Computed values

detailed balance with unit sticking on rev-vdW-DF2 run on chd adsorbed on Si-terminated tetragonal MoSi2(112), chd: 1,3-cyclohexadiene (remark: this method missed its lab check on binding energies) finished: log10 k_des(200 °C) in s⁻¹ = -2.1, log10 k_des(300 °C) in s⁻¹ = 1.5, log10 k_des(400 °C) in s⁻¹ = 3.9
detailed balance with unit sticking on r2SCAN+rVV10//rev-vdW-DF2 run on HF adsorbed on Al-terminated γ-TiAl(110) (remark: the same calculation in rev-vdW-DF2 missed its lab check on binding energies; some starts fell apart, so it may be short-lived; the slab's lower magnetic state isn't used) finished: log10 k_des(200 °C) in s⁻¹ = 10.9, log10 k_des(300 °C) in s⁻¹ = 11.3, log10 k_des(400 °C) in s⁻¹ = 11.6
detailed balance with unit sticking on rev-vdW-DF2 run on atomic F adsorbed on Si-terminated tetragonal WSi2(112) (remark: this method missed its lab check on binding energies) finished: log10 k_des(200 °C) in s⁻¹ = -45.1, log10 k_des(300 °C) in s⁻¹ = -34.7, log10 k_des(400 °C) in s⁻¹ = -27.4
detailed balance with unit sticking on rev-vdW-DF2 run on cyclo[C(CH3)CH2CH2CH2CH] adsorbed on Sc/Si-terminated ScSi(010) (axes c < a < b) (remark: this method missed its lab check on binding energies; the program warned about an electronic state) finished: log10 k_des(200 °C) in s⁻¹ = 8.1, log10 k_des(300 °C) in s⁻¹ = 9.6, log10 k_des(400 °C) in s⁻¹ = 10.6
detailed balance with unit sticking on rev-vdW-DF2 run on Zn(C2H5)(dmap) adsorbed on Ni(111), dmap: 1-dimethylamino-2-propoxide (remark: this method missed its lab check on binding energies) finished: log10 k_des(200 °C) in s⁻¹ = -5.0, log10 k_des(300 °C) in s⁻¹ = -0.8, log10 k_des(400 °C) in s⁻¹ = 2.0
detailed balance with unit sticking on rev-vdW-DF2 run on PF3 adsorbed on Co/Si-terminated CoSi2(110) (remark: this method missed its lab check on binding energies) finished: log10 k_des(200 °C) in s⁻¹ = 2.0, log10 k_des(300 °C) in s⁻¹ = 4.5, log10 k_des(400 °C) in s⁻¹ = 6.3
detailed balance with unit sticking on optB88-vdW//rev-vdW-DF2 run on H2 on Mo(110) (remark: the same calculation in rev-vdW-DF2 missed its lab check on binding energies) finished: log10 k_des(200 °C) in s⁻¹ = 11.0, log10 k_des(300 °C) in s⁻¹ = 11.6, log10 k_des(400 °C) in s⁻¹ = 11.9
detailed balance with unit sticking on RPBE//rev-vdW-DF2 run on NH3(ads) on Al3Ta(110) with Al termination (remark: the same calculation in rev-vdW-DF2 missed its lab check on binding energies) finished: log10 k_des(200 °C) in s⁻¹ = 10.1, log10 k_des(300 °C) in s⁻¹ = 10.8, log10 k_des(400 °C) in s⁻¹ = 11.4
detailed balance with unit sticking on RPBE//rev-vdW-DF2 run on HN(CH3)2 on Ru(10-11) (remark: the same calculation in rev-vdW-DF2 missed its lab check on binding energies) finished: log10 k_des(200 °C) in s⁻¹ = 11.3, log10 k_des(300 °C) in s⁻¹ = 12.2, log10 k_des(400 °C) in s⁻¹ = 12.8
detailed balance with unit sticking on r2SCAN+rVV10//rev-vdW-DF2 run on Si2Cl6(ads) on NiSi2(111) with Si termination (remark: the same calculation in rev-vdW-DF2 missed its lab check on binding energies) finished: log10 k_des(200 °C) in s⁻¹ = 12.2, log10 k_des(300 °C) in s⁻¹ = 13.0, log10 k_des(400 °C) in s⁻¹ = 13.5
detailed balance with unit sticking on RPBE//rev-vdW-DF2 run on AlH2(iPr-amd) adsorbed on Al/Ni-terminated NiAl(110), iPr-amd: N,N'-diisopropylacetamidinate (remark: the same calculation in rev-vdW-DF2 missed its lab check on binding energies) finished: log10 k_des(200 °C) in s⁻¹ = 7.2, log10 k_des(300 °C) in s⁻¹ = 9.1, log10 k_des(400 °C) in s⁻¹ = 10.4
detailed balance with unit sticking on RPBE//rev-vdW-DF2 run on Al(CH3)2Cl adsorbed on Al3Sc(111) exposing both Al and Sc atoms (remark: the same calculation in rev-vdW-DF2 missed its lab check on binding energies; some starts fell apart, so it may be short-lived) finished: log10 k_des(200 °C) in s⁻¹ = 11.8, log10 k_des(300 °C) in s⁻¹ = 12.7, log10 k_des(400 °C) in s⁻¹ = 13.3
detailed balance with unit sticking on rev-vdW-DF2 run on CpH adsorbed on Mo/N-terminated β-Mo2N(001) (remark: this method missed its lab check on binding energies) finished: log10 k_des(200 °C) in s⁻¹ = -10.3, log10 k_des(300 °C) in s⁻¹ = -5.3, log10 k_des(400 °C) in s⁻¹ = -1.7
detailed balance with unit sticking on optB88-vdW//rev-vdW-DF2 run on CH3CH2CHCH2 on Ir(211) (remark: the same calculation in rev-vdW-DF2 missed its lab check on binding energies) finished: log10 k_des(200 °C) in s⁻¹ = -4.4, log10 k_des(300 °C) in s⁻¹ = -0.5, log10 k_des(400 °C) in s⁻¹ = 2.1
detailed balance with unit sticking on optB88-vdW//rev-vdW-DF2 run on Ti(C6H6)2/TiSi2(021) adsorption system (C49 phase, Si outermost layer, axes ordered a < c < b) (remark: the same calculation in rev-vdW-DF2 missed its lab check on binding energies) finished: log10 k_des(200 °C) in s⁻¹ = 7.1, log10 k_des(300 °C) in s⁻¹ = 8.7, log10 k_des(400 °C) in s⁻¹ = 9.9
detailed balance with unit sticking on rev-vdW-DF2 run on SiI3N(C(CH3)(NCH3))(CH3) adsorbed on Si-terminated IrSi(011) (axes b < a < c) (remark: this method missed its lab check on binding energies; a lower, chelated state may have been missed) finished: log10 k_des(200 °C) in s⁻¹ = 5.4, log10 k_des(300 °C) in s⁻¹ = 8.0, log10 k_des(400 °C) in s⁻¹ = 9.8
detailed balance with unit sticking on rev-vdW-DF2 run on Al(C2H5)2Cp adsorbed on Al-terminated Al3Ti(110) (remark: this method missed its lab check on binding energies) finished: log10 k_des(200 °C) in s⁻¹ = 7.3, log10 k_des(300 °C) in s⁻¹ = 9.2, log10 k_des(400 °C) in s⁻¹ = 10.5
detailed balance with unit sticking on r2SCAN+rVV10//rev-vdW-DF2 run on atomic F adsorbed on Si-terminated ZrSi2(021) (axes c < a < b) (remark: the same calculation in rev-vdW-DF2 missed its lab check on binding energies) finished: log10 k_des(200 °C) in s⁻¹ = -41.1, log10 k_des(300 °C) in s⁻¹ = -31.4, log10 k_des(400 °C) in s⁻¹ = -24.6
detailed balance with unit sticking on optB88-vdW//rev-vdW-DF2 run on CH3OH adsorbed on Si-terminated NbSi2(10-12) (remark: the same calculation in rev-vdW-DF2 missed its lab check on binding energies) finished: log10 k_des(200 °C) in s⁻¹ = 10.2, log10 k_des(300 °C) in s⁻¹ = 11.2, log10 k_des(400 °C) in s⁻¹ = 11.8
detailed balance with unit sticking on rev-vdW-DF2 run on WBr5 adsorbed on W(110) (remark: this method missed its lab check on binding energies; some starts fell apart, so it may be short-lived) finished: log10 k_des(200 °C) in s⁻¹ = -46.5, log10 k_des(300 °C) in s⁻¹ = -35.2, log10 k_des(400 °C) in s⁻¹ = -27.4
detailed balance with unit sticking on rev-vdW-DF2 run on TiI4 adsorbed on TiN(100) exposing both N and Ti atoms (remark: this method missed its lab check on binding energies; an adsorbed state has a lower form, perhaps behind a barrier) finished: log10 k_des(200 °C) in s⁻¹ = -2.7, log10 k_des(300 °C) in s⁻¹ = 0.7, log10 k_des(400 °C) in s⁻¹ = 3.0
detailed balance with unit sticking on r2SCAN+rVV10//rev-vdW-DF2 run on SiBr2(ads) on Mo3Si(110) with Si termination (remark: the same calculation in rev-vdW-DF2 missed its lab check on binding energies; some starts fell apart, so it may be short-lived) finished: log10 k_des(200 °C) in s⁻¹ = -11.6, log10 k_des(300 °C) in s⁻¹ = -6.6, log10 k_des(400 °C) in s⁻¹ = -3.2
detailed balance with unit sticking on optB88-vdW//rev-vdW-DF2 run on surface-bound H2 on aluminum-terminated θ-CuAl2(001) (remark: the same calculation in rev-vdW-DF2 missed its lab check on binding energies) finished: log10 k_des(200 °C) in s⁻¹ = 11.2, log10 k_des(300 °C) in s⁻¹ = 11.2, log10 k_des(400 °C) in s⁻¹ = 11.1
detailed balance with unit sticking on r2SCAN+rVV10//rev-vdW-DF2 run on SiH3Cl(ads) on TaSi2(10-12) with Si termination (remark: the same calculation in rev-vdW-DF2 missed its lab check on binding energies) finished: log10 k_des(200 °C) in s⁻¹ = 6.0, log10 k_des(300 °C) in s⁻¹ = 7.9, log10 k_des(400 °C) in s⁻¹ = 9.1